Computed values

With r2SCAN meta-GGA, we obtain for the point defect Bᵢ[0] in Nb₅B₂As in Fmmm, #69 (32-atom supercell) a DOS within ~0.4 eV of EF of 0.327 states/eV per atom.

With TASK, we obtain for ZrNiB₄ (110) in Cmmm, #65 (11.2 Å slab) a DOS within ~0.2 eV of EF of 0.281 states/eV per atom.